## HgIn2Te4 (space group I-42m)
vdW-DF-cx results
computed band gap: 0.3 eV
measured: band gap = 0.9 eV (defect stannite, single crystal, 300 K, direct, E perpendicular to c, electroreflectance)